## (111) ZrRh3B surface [No. 221], B termination above ZrRh3
r²SCAN results
work function: 4.79 eV

## alpha-HgI2 [P42/nmc], (114) surface, ending in half a plane of I over half a plane of Hg, half a plane of I and I, from the bulk band edges
r2SCAN+rVV10 results
ionization energy: 6.37 eV